formula; symmetry; functional; result
A15 Cr₃Ge; -; GGA-PBE; "G 132.8 GPa; modulus of elasticity 334 GPa"
triclinic MnBr₃; P1̄; r²SCAN+rVV10; formation energy per atom -0.9 eV per atom